Ba3MgTa2O9 (P-3m1) (ion: O, by: vacancy, charge: 0, directions: 3) was studied in r²SCAN (on a learned potential's structures, which DFT didn't relax again where its forces were small, with any size correction from that potential's own relaxations), where its activation barrier for 3D O migration via the vacancy mechanism (cell charge q = 0) equals 3.28 eV.
Within r2SCAN, the (001) face of Zr₃NiAs₂ (Pnma, No. 62) (spin-restricted) is found to have an E_surf of 1.7 J m-2.
Within r²SCAN+U, HfZr7Mo8O32 (I-42m) is found to have a mean atomic volume of 11 Å3/atom.
Within r²SCAN+U, CaFe₂(PO₄)₂ (P2₁/c, No. 14) is found to have a calculated density of 3.73 g cm⁻³ and a formation energy with respect to competing phases of 7 meV per atom.
KZn2(BO3)Cl2 (R32) was studied in HSE06, where its mean atomic volume equals 21 Å3/atom.
Within r2SCAN, NiNbO₄ (C2/m, No. 12) is found to have an E_f of -2.1 eV atom⁻¹.
rhombohedral perovskite BiAlO₃ was studied in r²SCAN, of the electrons alone, at long wavelengths, where its optical index n equals 2.330 and its birefringence Δn equals 0.062.
PbSnTe2 (P4/mmm) was studied in the study of doping limits (r²SCAN+rVV10, against HSE06's band edges), where its p-type Fermi-level pinning energy above the valence-band maximum equals -0.83 eV and its n-type Fermi-level limit below E_C equals 0.38 eV.
YInS₃ (P2₁/m, No. 11) was studied in an optimally tuned hybrid (PBE-based, with a spin-orbit correction), where its calculated smallest vertical gap minus fundamental gap at the optimally tuned hybrid level equals 0.00 eV.
Er₂TeS₂ (Immm, No. 71) was studied in r²SCAN+rVV10, where its E_f equals -2.2 eV atom⁻¹.
LaGaOSe2 (Pca21) was studied in HSE06, where its calculated minimum direct band gap equals 2.61 eV and its calculated band gap with SOC equals 2.46 eV.
Within HSEsol, Cu₂Ga₂Se₃S (C2, No. 5) is found to have a net magnetization of 0.0 μ_B/atom.
Within r²SCAN+rVV10, BaLaTe₄ (C2/m, No. 12) is found to have a calculated density of 6.05 g cm⁻³, a formation energy with respect to competing phases of 36 meV per atom, an atomization energy per atom of 4.25 eV atom⁻¹ and a density of states at the Fermi energy of 0.36 per eV per atom.
MgTi₅Ga₃ (P6₃/mcm, No. 193) was studied in r2SCAN, where its mean atomic volume equals 16 Å3/atom.
GaGeSe (R3̄m, No. 166) was studied in DD-RSH-CAM with spin-orbit coupling, where its calculated E_gap equals 1.2 eV.
Within r²SCAN, against HSE06's band edges, substitutional As on the F site (AsF) in BaGa(BO₃)F₂ (P6₃/m, No. 176) is found to have a defect emission peak energy of 2.74 eV and a defect capture barrier E_b (classical) of 1.88 eV.
SrHg₁₆Cd₁₅O₃₂ (C2/m, No. 12) was studied in r²SCANh, where its calculated band gap with SOC equals 1.90 eV, its calculated density equals 8.75 g cm⁻³ and its formation energy with respect to competing phases equals 3 meV per atom.
The (110) face of Zn₃BeTe₄ (P4̄3m, No. 215) was studied in r²SCAN+rVV10, where its E_surf equals 0.5 J m-2.
Within RPA, on RPBE's structures, the (110) face of TbPdGa₂ (Cmcm, No. 63) is found to have a CO adsorption energy E_ads calculated within the random-phase approximation (RPA) of -0.83 eV.
HgCo(SeCN)₄ (I4̄, No. 82) was studied in r²SCAN+rVV10 (remark: the magnetic order is undecided), where its maximum local moment m_max equals 2.38 μ_B, its saturation magnetization equals 0.12 T and its energy of the lowest non-ferromagnetic order relative to the ferromagnetic state equals 0.0 meV per magnetic atom.
The (10-11) surface of PrIr3B2 (P6/mmm) was studied in RPA, on RPBE's structures, where its hydrogen adsorption energy in the random phase approximation equals -0.79 eV.
Interstitial As in AgCuHgSnTe4 (I-4) was studied in the study of a defect (r²SCAN, against HSE06's band edges), where its defect formation energy E_f (E_F at midgap, most favorable chemical potentials) equals 2.37 eV and its energy to form the interstitial from its elemental reservoir at a mid-gap Fermi level equals 2.37 eV.
Within PBEsol, Ta₅Ga₃ (I4/mcm, No. 140) is found to have a calculated density of 14.16 g cm⁻³, a formation energy with respect to competing phases of 10 meV per atom and a density of states at the Fermi energy of 0.56 per eV per atom.
Ta2Te (P4/nmm) was studied in LDA, where its bulk modulus B_0 equals 77 GPa.
Within r2SCAN, Cu₂ZnSiTe₂S₂ (Fmm2, No. 42) is found to have a mean atomic volume of 22 Å3/atom.
Within r2SCAN, MnSc₂₄Se₂₄S₂₃ (P1, No. 1) (remark: the magnetic order is undecided) is found to have a maximum local moment m_max of 4.15 μ_B, a saturation magnetization of 0.04 T and an energy of the lowest non-ferromagnetic order relative to the ferromagnetic state of -1 meV per magnetic atom.
BeCdGe₂P₄ (I4̄, No. 82) was studied in r²SCAN+rVV10, where its net magnetization equals 0.0 μ_B/atom.
Sr₅MgNb₃₆O₉₆ (C2, No. 5) was studied in HSE06, where its calculated band gap with SOC equals 3.39 eV.
A neutral Te vacancy in Pb3SnTe4 (P4/mmm) was studied in r²SCAN+rVV10, where its total magnetic moment change ΔM upon vacancy formation equals 0.00 μ_B.
K₂PtAs₂ (Cmcm, No. 63) was studied in r2SCAN, where its E_f equals -0.6 eV atom⁻¹.
Within r2SCAN, BeTe (F4̄3m, No. 216) is found to have a G of 43 GPa and an elastic modulus of 103 GPa.
Zr₃CP (Cmcm, No. 63) was studied in r2SCAN, where its surface energy of the most stable facet and termination equals 1.77 J m-2 and its WF of the most easily formed facet in its most stable termination equals 3.60 eV.